Computed values

Cl substituting for Ni at the Σ7 (321)[-111] symmetric tilt grain boundary in CsCl-type NiAl, 1.09 solute atoms per nm² by r2SCAN + Landauer transport (remark: this method missed its lab check on pure metals' clean boundaries; may not be converged) => specific resistance added to the clean boundary's 0.031 fΩ m², specific resistance 0.770 fΩ m², mean electron reflection probability 44.6 %, Landauer conductance per area 0.5789 ×10¹⁵ S/m²